First-principles data

Formula	Case	Theory	Mean distance from P to 4 O neighbours (for the defect's P) [Å]	Bond length O-O (at the defect) [Å]
zircon-type HfSiO4	vacancy–phosphorus complex (VSi–PSi), charge 0, C1 symmetry	RPBE at r2SCAN's lattice	1.549	1.335